First-principles data

formula & system & theory & remark & binding energy of the Cu 2p3/2 photoemission line (zero at the Fermi level, calibrated using one measured line) [eV] & XPS chemical shift of Cu 2p3/2 from the substrate component [eV] \\
\hline
bare Cu(111) slab & surface Cu atom (bonded to 9 Cu, and to C of the adsorbate; level with the adsorbate-free surface's top heavy atom; one of 2 alike) beside intact adsorbed 3-hexyne, surface coverage 0.67 nm⁻² & PBEsol ΔSCF on r2SCAN+rVV10 geometries & its lab check passed, but had no case like this & 932.74 & -0.08 \\